Simulation summary

compound; space group; theory; Fermi-level DOS including spin-orbit effects [per eV per atom]
Pa2ZnSi3; P-6m2; r2SCAN; 1.01
TmSnGe; Cmcm, No. 63; r2SCAN; 0.39
CoNi6Sb; P4/mmm, No. 123; r2SCAN; 0.81
Y5Sn2Si2; Cmce, No. 64; r2SCAN; 0.38